[r2SCAN meta-GGA] a stack of amorphous Al2O3 between Pt(111) electrodes, interface 1 (remark: one small model of the interface; the same calculation in HSE06 failed its lab check): conduction band offset between the metal Fermi level and the oxide, E_CBM − E_F = 2.67 eV